Simulation summary

| crystal | symmetry | case | theory | mean-field Néel temperature by the force theorem [K] |
|---|---|---|---|---|
| K2MnS6 | R-3 | transition: Néel | PBE force theorem, mean field | 380 |
| Cs2NiCl5 | P4/mmm | transition: Néel | PBE force theorem, mean field | 257 |